Q: What does r2SCAN give for the point defect P_O in β-Ga₂O₃ (O site with Ga coordination number 3 and average bond distance 1.91 Å, supercell moment 0 μB for charge +1, 1 μB for charge 0, metastable atomic arrangement for charge +1) (remark: one charge is never the lowest (negative U))?
A: The mass-weighted displacement ΔQ between charge states +1 and 0 is 5.59 amu^½ Å and the peak atomic displacement for the +1/0 charge-state pair is 0.87 Å.

Task: estimate the r2SCAN result for a Ga atom (neighbours O at 1.86, 1.88 and 1.92 Å; H at 1.57 Å; nearest metal Zn at 2.85 Å; 1.57 Å from the defect) at an O vacancy holding two H (charge 0; as two H on metals; the missing O was bonded to 2 Ga and 2 Zn; nearest metals Zn at 1.9 Å, Ga at 2.0 Å, Ga at 2.1 Å, Zn at 2.4 Å and Zn at 3.4 Å) in amorphous mixed oxide of indium, gallium and zinc in the atomic proportions 1:3:2 (remark: not checked against measurements; a learned potential made the glass; with the core hole its sign may differ).
Answer: initial-state gallium 1s core-electron binding energy minus its mean value in the film without defects 0.39 eV and initial-state Ga 1s core-level shift (CLS) from the same atom's binding energy in the pristine structure 0.16 eV